Computed values

r2SCAN+rVV10 gives ordered Ba₀.₅Sr₀.₅Cd₂N₂ [C2/m, monoclinic] an energy of mixing ΔE_mix (reference states: SrCd₂N₂ and BaCd₂N₂, both in space group P3̄m1) of 11.52 meV atom⁻¹.